Compound & Space group & Theory & Electron effective mass mn* (density of states) [m0] & Effective conduction band density of states (300 K) [cm^-3] & Energy of the next same-spin conduction band above the lowest conduction band [eV] & Energy distance to the bottom of the conduction band of opposite spin [eV] & Hole density-of-states effective mass [m0] & Effective valence band density of states (300 K) [cm^-3] \\
\hline
Ba2GdUO6 & C2/m, monoclinic & r2SCAN+U & 1.9 & 6.4e+19 & 0.05 & 0.24 & 34 & 5e+21 \\